| compound | symmetry | functional | remark | result |
|---|---|---|---|---|
| orthorhombic Y2Ni2Sn | Immm | r2SCAN | metallic, and in good metals electrons carry most of the heat | carrier thermal conductivity at 300 K according to the Wiedemann–Franz law 20 W/m·K; bulk-to-shear modulus ratio 2.85; longitudinal sound velocity vL 4.52 km/s; shear sound velocity 2.21 km/s; vm 2.48 km/s; ΘD 273 K; amorphous limit of the lattice thermal conductivity 0.68 W/m·K |
| trigonal Li2BrCl | P3m1 | HSE06 | - | calculated bandgap energy 6.36 eV |
| monoclinic SrAgSbS3 | P21/m | r2SCAN | - | mean atomic volume 24.2 Å^3/atom |
| orthorhombic Ba2HoCu3O7 | - | HSE06 | 4f moments left out | max. abs. magnetic moment per Cu atom (within atomic spheres) 0.66 μB |
| monoclinic Tl3CeY2Te6 | C2/m | r²SCAN+rVV10 | - | ΔE_hull 2 meV atom⁻¹; cohesive energy of the solid 4.17 eV per atom; theoretical density 6.72 g/cm³; formation energy per atom including spin-orbit coupling -1.202 eV per atom |
| cubic HfTi3C4 | Pm-3m | r2SCAN | - | ε1 at 633 nm 6.1; imaginary part of the relative permittivity at 633 nm 18 |
| orthorhombic YVFe11 | Imm2 | r2SCAN | - | stiffness matrix element C11 247 GPa; stiffness matrix element C12 96.0 GPa; stiffness matrix element C13 86.9 GPa; stiffness matrix element C22 259 GPa; stiffness matrix element C23 77.2 GPa; stiffness matrix element C33 266 GPa |
| triclinic BaFeH2P3O11 | P1 | r²SCAN+U | - | nearest-neighbour H–O distance 0.99 Å; nearest-neighbour P–O distance 1.50 Å; nearest-neighbour Fe–O distance 1.94 Å; nearest-neighbour Ba–O distance 2.73 Å |